DFT results

PET-OMat-S (machine-learned potential) run on ordered ZrMoAl0.75Ga0.25 (space group Amm2), (001) in-plane biaxial strain of -2.4% finished: wavenumber of the lowest-lying optical phonon at the Brillouin zone centre (negative if imaginary) = 45.96 cm⁻¹
DFT (r2SCAN) run on LaCuOSe (space group P4/nmm) finished: wavenumber of the lowest-lying optical phonon at the Brillouin zone centre (negative if imaginary) = 41.80 cm⁻¹
DFT-PBEsol run on Mg3Zn3SnO8 (space group C2/m) finished: wavenumber of the lowest-lying optical phonon at the Brillouin zone centre (negative if imaginary) = 74.89 cm⁻¹, average electronic part of the relative permittivity = 4.113, direction-averaged n(0) = 2.028
DFT-PBEsol run on Zr5Co (space group P4/mmm) finished: wavenumber of the lowest-lying optical phonon at the Brillouin zone centre (negative if imaginary) = 59.49 cm⁻¹
DFT-PBEsol run on In4BiSb3 (space group P-43m), under uniaxial strain of +1.6% in the [001] direction finished: wavenumber of the lowest-lying optical phonon at the Brillouin zone centre (negative if imaginary) = 29.57 cm⁻¹
DFT (r2SCAN) run on VPtAl (space group F-43m) finished: wavenumber of the lowest-lying optical phonon at the Brillouin zone centre (negative if imaginary) = 229.9 cm⁻¹
hybrid DFT (HSE06) run on Hf2SiO (space group P6_3/mmc), (0001) in-plane biaxial strain of +1% finished: wavenumber of the lowest-lying optical phonon at the Brillouin zone centre (negative if imaginary) = 58.99 cm⁻¹
DFT-PBEsol run on MgZr2Rh (space group P4mm), under uniaxial strain of +1.5% in the [110] direction finished: wavenumber of the lowest-lying optical phonon at the Brillouin zone centre (negative if imaginary) = 124.5 cm⁻¹
DFT-PBEsol run on tetragonal scheelite BVO, (110) in-plane biaxial strain of +3% finished: wavenumber of the lowest-lying optical phonon at the Brillouin zone centre (negative if imaginary) = 13.86 cm⁻¹, average electronic part of the relative permittivity = 6.968, direction-averaged n(0) = 2.640; vs experiment: unstrained BiVO4 (phase not stated): refractive index = 2.45 (at 670 nm, mean index)
DFT-PBEsol run on LiZrRhSn (space group F-43m) finished: wavenumber of the lowest-lying optical phonon at the Brillouin zone centre (negative if imaginary) = 172.0 cm⁻¹, average electronic part of the relative permittivity = 17.94, direction-averaged n(0) = 4.236, n_e − n_o = 0.000
DFT-PBEsol run on ordered Sc0.5Ga0.5N (space group P2/m), (100)-plane biaxial strain: +2.4%, cell clamped out of plane finished: wavenumber of the lowest-lying optical phonon at the Brillouin zone centre (negative if imaginary) = -91.21 cm⁻¹
BEEF-vdW run on CuAl2-type Ta2Ni (space group I4/mcm) finished: wavenumber of the lowest-lying optical phonon at the Brillouin zone centre (negative if imaginary) = 70.54 cm⁻¹
DFT-PBEsol run on CaZr2Pd2 (space group I4/mmm) finished: wavenumber of the lowest-lying optical phonon at the Brillouin zone centre (negative if imaginary) = 113.9 cm⁻¹, ρ_ab (phonon-limited, 300 K) = 23.81 μΩ-cm, ρ_c (phonon-limited, 300 K) = 29.94 μΩ-cm, EPC constant λ = 0.189, electron MFP at 300 K = 10.45 nm
DFT (r2SCAN) run on Y4HfZrZn6 (space group C2/m) finished: wavenumber of the lowest-lying optical phonon at the Brillouin zone centre (negative if imaginary) = 64.30 cm⁻¹
SevenNet-l3i5 (machine-learned potential) run on MgCu2Ga (space group P4/mmm), sheared by +3.6% between the [100] and [001] axes finished: wavenumber of the lowest-lying optical phonon at the Brillouin zone centre (negative if imaginary) = 104.6 cm⁻¹
DFT (r2SCAN) run on ordered Ca2SnSe0.5S3.5 (space group Pm) finished: wavenumber of the lowest-lying optical phonon at the Brillouin zone centre (negative if imaginary) = 59.20 cm⁻¹
DFT (r2SCAN) run on CuIn2PSe2 (space group I-4m2), at 2 GPa (remark: doubtful) finished: wavenumber of the lowest-lying optical phonon at the Brillouin zone centre (negative if imaginary) = 47.18 cm⁻¹
DFT-PBEsol run on CdZnGeO4 (space group Pmc2_1) finished: wavenumber of the lowest-lying optical phonon at the Brillouin zone centre (negative if imaginary) = -72.02 cm⁻¹
HSEsol run on LaAu2Ge2 (space group I4/mmm) finished: wavenumber of the lowest-lying optical phonon at the Brillouin zone centre (negative if imaginary) = 31.62 cm⁻¹
optB86b-vdW run on CsIrTe2 (space group P-3m1) finished: wavenumber of the lowest-lying optical phonon at the Brillouin zone centre (negative if imaginary) = 51.17 cm⁻¹
DFT-PBEsol run on Ta3Mn3Ir3Al2Tl (space group Imm2), (001) in-plane biaxial strain of -1.5% finished: wavenumber of the lowest-lying optical phonon at the Brillouin zone centre (negative if imaginary) = 93.08 cm⁻¹
DFT (r2SCAN) run on Ca4PbTe5 (space group I4/mmm) finished: wavenumber of the lowest-lying optical phonon at the Brillouin zone centre (negative if imaginary) = 29.16 cm⁻¹
DFT-PBEsol run on Ag2ZnSiS4 (space group Pc) finished: wavenumber of the lowest-lying optical phonon at the Brillouin zone centre (negative if imaginary) = 36.45 cm⁻¹
MACE-MPA-0 (machine-learned potential) run on In2Al5As4Bi3 (space group R3m), under uniaxial strain of +1.6% in the [1-100] direction finished: wavenumber of the lowest-lying optical phonon at the Brillouin zone centre (negative if imaginary) = 18.22 cm⁻¹